## the gas-phase dissociation PFBr → PF + Br
B2GP-PLYP-D3(BJ)//ωB97X-D3(BJ) results
remark: not checked against measurements
bond dissociation energy at 0 K: 2.78 eV

## gas-phase dissociation SiH2Me → SiHMe + H
r2SCAN-D4//ωB97X-D3(BJ) results
remark: not checked against measurements
bond dissociation energy at 0 K: 3.13 eV

## the gas-phase dissociation TaCl2Br → TaClBr + Cl
r2SCAN-D4//ωB97X-D3(BJ) results
remark: not checked against measurements; a ground state's spin is unsure
bond dissociation energy at 0 K: 4.81 eV

## gas-phase dissociation Ru(CO)3(tBu-dad) → Ru(CO)2(tBu-dad) + CO, tBu-dad: 1,4-di-tert-butyl-1,4-diazabutadiene
B2GP-PLYP-D3(BJ)//ωB97X-D3(BJ) results
remark: not checked against measurements; spin-contaminated; a ground state's spin is unsure
bond dissociation energy at 0 K: 1.55 eV

## gas-phase dissociation SiH2(OSiMe3) → SiH2 + OSiMe3
CCSD(T)//ωB97X-D3(BJ) results
remark: not checked against measurements
bond dissociation energy at 0 K: 4.54 eV

## gas-phase dissociation iPrCpH → C8H11 (SMILES C[C](C)C1=CC=CC1) + H, parent molecule: 1-isopropylcyclopentadiene
PBE0-D3(BJ)//ωB97X-D3(BJ) results
remark: not checked against measurements
bond dissociation energy at 0 K: 3.00 eV

## splitting of a free SbCl<sub>3</sub>(OH<sub>2</sub>) molecule into neutral SbCl<sub>2</sub>(OH<sub>2</sub>) and Cl fragments
B2GP-PLYP-D3(BJ)//ωB97X-D3(BJ) results
remark: not checked against measurements
bond dissociation energy at 0 K: 3.39 eV

## the gas-phase dissociation GaH2(OH2) → GaH2 + H2O
CCSD(T)//ωB97X-D3(BJ) results
remark: not checked against measurements
bond dissociation energy at 0 K: 0.37 eV

## the gas-phase dissociation Rh(C5Me5)(cod) → Rh(C5Me5) + cod, cod: 1,5-cyclooctadiene
ωB97M-V//ωB97X-D3(BJ) results
remark: not checked against measurements
bond dissociation energy at 0 K: 3.64 eV

## splitting of a free SiF(OH) molecule into neutral Si(OH) and F fragments
B2GP-PLYP-D3(BJ)//ωB97X-D3(BJ) results
remark: not checked against measurements
bond dissociation energy at 0 K: 6.47 eV

## loss of NH<sub>2</sub> from NbO(NH<sub>2</sub>)<sub>2</sub> to give NbO(NH<sub>2</sub>) in the gas phase
CCSD(T)//ωB97X-D3(BJ) results
remark: not checked against measurements; some of this molecule's thresholds have a large triples correction
bond dissociation energy at 0 K: 4.61 eV

## gas-phase dissociation nPrSH → nPr + SH, parent molecule: 1-propanethiol
r2SCAN-D4//ωB97X-D3(BJ) results
remark: not checked against measurements
bond dissociation energy at 0 K: 2.90 eV